Simulation summary

DFT-PBEsol predicts that a slab model of the (11-20) surface of La4N2O (around 9 Å in thickness, indices relative to the ordered structure's axes, outermost La exchanged for Gd) has a net magnetization of 1.64 μ_B/atom.
DFT-HSE06 predicts that karrooite (MgTi2O5) has a theoretical largest Eg near the Fermi energy of 4.484 eV and a theoretical energy gap between occupied and unoccupied states of 4.484 eV. In experiments on it, the band gap is 3.4 eV (pseudobrookite).
DFT-PBEsol gives the neutral Li vacancy (VLi) (site 1 of 2) in Li3UO4 [I4/mmm] (cell size N_atoms = 40) a total spin moment per cell of 4 μ_B and a maximum spin magnetic moment on a single atom of 0.690 μ_B.
DFT-HSE06 gives Mg3TiNi4 [P4/mmm] a density of states within about 0.2 eV of the Fermi energy of 0.373 states/eV per atom.
DFT-PBEsol gives the neutral Rh vacancy (VRh) (site 4 of 4) in Ta2MoRh9 [P4/mmm] (cell size N_atoms = 48) a density of states within about 0.4 eV of the Fermi energy of 0.644 states/eV per atom.
DFT-PBEsol gives Cd3HgZnS5 [R3m] a lowest q = 0 optical phonon frequency ν_opt (minus sign if imaginary) of 22.88 cm⁻¹.
DFT-r2SCAN predicts that the (110) facet of BaRu2O8 [C2/m] (4.7 Å thin film) has a ⟨dNN⟩ of 1.818 angstrom, a slab thickness between the outermost nuclei of 3.773 angstrom and a minimum interatomic distance of 1.716 angstrom.
PET-MAD-S 1.6 (machine-learned potential) predicts that B-site Ga (GaB) in MgRh2PtB [P4/mmm] (1 in every 8 substituted) has a substitution energy E_sub of 1.26 eV.